Compound, Space group, Method, Result
As1 Cs1 Mg1 O4, "R3̄, No. 148", r2SCAN meta-GGA, quadrupole coupling size (Mg) 0.303 MHz; highest NQR line (Mg) 0.091 MHz; field gradient Vzz (As) -5.17 ×10²¹ V/m²; field gradient's asymmetry (As) 0.00; quadrupole coupling size (As) 38.9 MHz; highest NQR line (As) 19.5 MHz
Cu3 Sn6 Y2, "I4mm, No. 107", r2SCAN meta-GGA, "electrons per atom (filled shells, Y 4d) 2.2; band centre from the Fermi level (filled shells, Y 4d) -2.42 eV; electrons per atom (filled shells, Cu 3d) 9.7; band centre from the Fermi level (filled shells, Cu 3d) -3.56 eV; electrons per atom (filled shells, Sn 5s) 1.4; band centre from the Fermi level (filled shells, Sn 5s) -7.59 eV"
TiMo2GaC2, P63/mmc, r2SCAN meta-GGA, field gradient Vzz (C) -0.48 ×10²¹ V/m²; field gradient's asymmetry (C) 0.00
Mn1 Rh6 Zn5, "Cmmm, No. 65", r2SCAN meta-GGA, energy of formation -0.45 eV/atom
C₂₀H₃₄N₂NiO₄P₂S₄, "P1̄, No. 2", r2SCAN+rVV10, energy above hull 137 meV/atom; cohesive energy 4.45 eV/atom; density 1.53 g/cm³
Ge1 K1 Se3, "P1̄, No. 2", r2SCAN with spin–orbit coupling, valence spin splitting 0.00 meV; valence spin splitting coefficient α 0.00 eV Å; conduction spin splitting 0.00 meV; conduction spin splitting coefficient α 0.00 eV Å
Ag1 Ca1 O2, "Cmme, No. 67", r2SCAN meta-GGA, energy of formation -1.73 eV/atom
Fe2 Hf3 Zr2, "C2/m, No. 12", r2SCAN meta-GGA, elastic constant (C11) 177 GPa; elastic constant (C12) 71.4 GPa; elastic constant (C13) 86.8 GPa; elastic constant (C22) 178 GPa; elastic constant (C23) 70.0 GPa; elastic constant (C33) 188 GPa
Ag15 In4 Zn1, "P4/mmm, No. 123", r2SCAN meta-GGA, mean Bader charge (Ag) -0.14 e; mean Bader charge (Zn) 0.32 e; mean Bader charge (In) 0.44 e
Ba1 Rh2 Sb1 Sn1, "P4/nmm, No. 129", r2SCAN meta-GGA, states at Fermi level with spin-orbit coupling 0.76 per eV per atom
Ag1 Cu2 F8 In1, "I4̄, No. 82", HSE06 hybrid DFT, theoretical band gap 2.63 eV
Co3Ga2Ge2, Immm, r2SCAN meta-GGA, colour CIELAB (L*) 73; colour CIELAB (a*) 0.00; colour CIELAB (b*) 5; colour CIELAB (C*) 5